HSE06 on r²SCAN geometries run on amorphous mixed oxide of indium, gallium and zinc in the atomic proportions 1:1:4, O atom (bonded to 1 In, 1 Ga and 1 Zn; 2.72 Å from the defect) at an O vacancy with one H 3.0 Å away (charge -1; as H on metal; the missing O was bonded to 1 In and 2 Zn; the metals nearest to the vacant site are In at 1.5 Å, Zn at 1.7 Å, Zn at 2.6 Å, Ga at 3.1 Å and Zn at 3.1 Å) (remark: such values missed their lab check; a learned potential made the glass; metals trap two of the electrons, and in HSE06 such forms are almost never as stable as charge +1; the sign means little, as η is near 1) finished: C_Q(¹⁷O) = 5.08 MHz
PBEsol ΔSCF on r²SCAN+rVV10 geometries run on bare C54-TiSi2(001), Ti atom (bonded to 4 O, and to 2 Si of the surface) of intact adsorbed Ti(OiPr)4, coverage 0.64 per nm² (remark: its lab check passed, but had no case like this; the thin slab distorts; the surface is metastable, as it has a lower form; its calibration, in a metal, may not carry over; less sure for a transition metal in a compound) finished: Ti 2p3/2 BE (vs. EF, one-point calibration to experiment) = 455.23 eV
DD-PBE0 on HSE06 geometries run on monoclinic InGaZnO₄ (P2/m, No. 10), Li_Zn–Li_Zn center, row-ordered Ga/Zn, charge state -1, S = 1/2, approximate Cs symmetry finished: total spin-up minus spin-down population of the Ga atoms = -0.01 electrons, total spin-up minus spin-down population of the In atoms = 0.00 electrons, total spin-up minus spin-down population of the Li atoms = -0.01 electrons, total spin-up minus spin-down population of the O atoms = 1.02 electrons, total spin-up minus spin-down population of the Zn atoms = 0.00 electrons
HSE06 ΔSCF run on Si(110)–SiO₂ interface, O atom (bonded to 2 Si at 1.63 to 1.65 Å with an angle of 124°; 2.6 Å from the defect's centre; 5.9 Å into the amorphous SiO2 from the interface) at an O vacancy (charge 0; 3.4 Å into the amorphous SiO2 from the interface) in a stack (remark: atoms' shifts narrowly missed their lab check; one small model of the interface) finished: core-level shift (CLS) of O 1s from its mean binding energy inside the pristine (defect-free) amorphous SiO₂ = -0.27 eV
PBE0-D3(BJ)//ωB97X-D3(BJ) run on gas-phase ion-pair formation e⁻ + MoCl4(thf)2 → MoCl4(thf)⁻ + THF⁺ + e⁻, thf: tetrahydrofuran (remark: not checked against measurements) finished: 0 K thermochemical threshold energy = 7.27 eV
HSE06 run on HfZrO₄ (Pc, No. 7), Ta_Hf–Ga_Hf center, polar orthorhombic phase, Hf and Zr in alternate (001) planes, charge -1, spin 1/2, about C1 symmetry, nucleus: Zr with 7 O at 2.03 to 2.29 Å, 3.44 Å from the atom with the most spin (remark: not checked against measurements) finished: CQ(⁹¹Zr) = -23.8 MHz, electric field gradient asymmetry parameter = 0.71
HSE06 on r²SCAN geometries run on amorphous In₂O₃, O atom (bonded to 3 In; 2.92 Å from the defect) at an O vacancy (charge 0; the missing O was bonded to 4 In; nearest metals In at 1.7 Å, In at 2.0 Å, In at 2.3 Å, In at 2.7 Å and In at 3.4 Å) (remark: such values missed their lab check; a learned potential made the glass) finished: C_Q(¹⁷O) = 4.96 MHz
harmonic transition-state theory on rev-vdW-DF2 run on RuCl₂(CO)₃* → RuCl₂(CO)₂* + CO* on Ru(0001) precovered with 13.8 Al atoms/nm², A = 1.02 nm² (remark: this method missed its lab check on clean surfaces' barriers; the surface itself rearranges; only an estimate, as no saddle converged; may be too fast, as any rise to the separated fragments isn't counted) finished: log10 of the fraction of gas-phase collisions with the surface that lead to reaction at 300 °C = 0.0
LAK on r²SCAN geometries run on amorphous In-Ga oxide (In:Ga = 1:1), Ga atom (bonded to 4 O; to 5 O without the defect; 2.38 Å from the defect) at an O vacancy holding two H (charge 0; as two H on metals; the missing O was bonded to 3 In and 1 Ga; nearest metals In at 1.9 Å, In at 2.1 Å, Ga at 2.4 Å, In at 2.5 Å and In at 3.9 Å) (remark: such values missed their lab check; a learned potential made the glass) finished: C_Q(⁷¹Ga) = 26.9 MHz
HSE06 on r²SCAN geometries run on a-InGaO (In:Ga = 2:1), O atom (bonded to 2 In and 1 Ga; 3.88 Å from the defect) at interstitial H (charge +1; as a hydroxyl; nearest metals In at 2.5 Å, In at 2.5 Å, In at 2.6 Å, In at 2.9 Å and Ga at 3.0 Å) (remark: such values missed their lab check; a learned potential made the glass) finished: C_Q(¹⁷O) = 5.73 MHz
r²SCAN run on excess Ir atom in non-crystalline Zn₂SiO₄, charge state 0, averaged over the lowest-energy site in each cell (remark: not checked against measurements; a learned potential made the glass; charge or spin leaves the guest in some cells) finished: incorporation energy with respect to bulk Ir = 3.25 eV, solution energy with a gas-phase Ir atom as reference = -3.86 eV
DLPNO-CCSD(T)/CBS//B3LYP-D4 plus ωB97M-V/SMD solvation run on Si–Si oxidation by HO₂⁻(aq) in silicon modeled as the SiH₂(SiH₃)-SiH₃ cluster, 1 further explicit water, etchant at 1 mol/L, multistep oxidation (remark: this method missed its lab check; the change with temperature is unreliable; with so few waters the barrier may be far off) finished: log10 of the pseudo-first-order Eyring rate constant per bond in s⁻¹ at 80 °C and 1 mol/L etchant = 6.9
RPBE//rev-vdW-DF2 run on decomposition of Si₃H₈* to SiH₃SiH₂* + SiH₃* on t-MoSi₂(112) with Si termination and a precoverage of 5.6 I/nm², A = 1.24 nm² (remark: not checked against measurements; the surface itself rearranges; the layer rearranges into a higher form than its reference, and a lower one may exist; the search may have missed a lower arrangement of the layer) finished: ΔEr (each adsorbed species calculated separately) = 1.33 eV
r²SCAN-D4/SMD//B3LYP-D4 with 12 explicit outer waters run on [TeO₂F₄]²⁻ + 2 H⁺ + 2 e⁻ ⇌ [TeOF₄]²⁻ + H₂O couple in water (remark: the method's mean absolute error on like measurements is 0.30 V) finished: standard reduction potential on the SHE scale = 1.08 V
PBEsol on r²SCAN geometries run on cubic RuSi (Pm-3m, No. 221), Cr diffusing by the vacancy mechanism, on the Ru sublattice, in a pair with one Ru vacancy (remark: the same calculation in r2SCAN missed its lab check; may not be converged with the cell's size; an upper bound; sensitive to the numerical settings) finished: Ea for diffusion at constant cv = 3.77 eV
transition-state theory on rev-vdW-DF2//r²SCAN+rVV10 run on RuAl(110) with 6.0 Cl per nm² on its terrace, etch step *RuCl + *Cl → RuCl2(g) (the Ru is an adatom, and takes Cl from the terrace), 1.00 nm² cell (remark: not checked against measurements; its electronic state is in doubt; r2SCAN+rVV10's magnetism here may be an artefact; the products lie above the transition state) finished: log10 of the first-order rate constant k (s⁻¹) for crossing the barrier at 25 °C = 0.7, log10 of the first-order rate constant k (s⁻¹) for crossing the barrier at 250 °C = 5.8, log10 of the first-order rate constant k (s⁻¹) for crossing the barrier at 600 °C = 8.6